DFT results

| Formula | System | Functional | Remark | Cu 2p3/2 core-level binding energy relative to E$_{F}$ (calibrated against one experimental peak) [eV] | XPS chemical shift of Cu 2p3/2 from the substrate component [eV] |
|---|---|---|---|---|---|
| bare (100)-oriented copper surface | surface Cu atom (bonded to 8 Cu, and to O of the adsorbate; 0.1 Å above the adsorbate-free surface's top heavy atom; one of 2 alike) beside intact adsorbed hexafluoroacetylacetone (enol), surface coverage 0.99 nm⁻² | PBEsol ΔSCF on r2SCAN+rVV10 geometries | its lab check passed, but had no case like this | 932.34 | -0.47 |